First-principles data

| crystal | symmetry | case | functional | result |
|---|---|---|---|---|
| Pd<sub>4</sub>Ag<sub>2</sub>ZnGa | P4/mmm | constrained to the Pd<sub>4</sub>Ag<sub>2</sub>ZnHg lattice | DFT (PBEsol) | density of states within about 0.2 eV of the Fermi level 0.290 states/eV per atom; shear modulus (Hill average) 44.06 GPa; Young's modulus (Hill average) 117.4 GPa; elastic constant C11 171.9 GPa; elastic constant C12 76.72 GPa; elastic constant C13 103.3 GPa |
| GeSb6S10 | R-3m | -3% biaxial strain in the (0001) plane | r2SCAN+rVV10 | strain normal to the (0001) plane 2.777 % |
| Cd<sub>4</sub>S<sub>3</sub>Te | Cmmm | - | DFT (PBEsol) | energy of formation -0.41 eV per atom |
| C<sub>3</sub>H<sub>20</sub>N<sub>4</sub>Te<sub>10</sub> | Fmm2 | - | r2SCAN+D3(BJ) | energy of formation 0.11 eV per atom |